We ran r2SCAN meta-GGA on Ca3NiSi6 [R3m] (temperature: 1200, phases: both) and found that its volume of the crystal at 1200 K, by ab initio dynamics is 21.44 Å³ per atom.